First-principles data

LiO₆ScTi₂ in R3 / SevenNet-l3i5 (machine-learned potential) / lowest zone-center optical phonon frequency (negative if imaginary) 202.2 cm⁻¹
MgPtNiIn in F-43m / PBEsol / density of states within about 0.2 eV of the Fermi energy 0.511 states/eV per atom / average Fermi velocity 6.677 10⁵ m/s / stiffness matrix element C11 133.5 GPa / stiffness matrix element C12 139.0 GPa / stiffness matrix element C44 78.73 GPa / GH 29.25 GPa
Mg5Y in Cmmm / r2SCAN / average volume per atom 24.3 Å3/atom
Mg₄S₄SeZn in R3m / HSE06 / calculated bandgap 3.31 eV